spinel CdIn2Se4 (space group Fd-3m), interstitial Ag
functional: r²SCAN+rVV10
binding energy of a single interstitial Ag atom: -1.16 eV
relaxation volume of one Ag interstitial: 12.0 Å^3
ΔM_tot of the cell on adding one Ag atom: 0.00 Bohr magnetons

defect chalcopyrite Ga2CdSe4 (space group #82), silver interstitial defect (Ag_i)
functional: r²SCAN+rVV10
binding energy of a single interstitial Ag atom: -1.47 eV
relaxation volume of one Ag interstitial: 31.5 Å^3
ΔM_tot of the cell on adding one Ag atom: 0.00 Bohr magnetons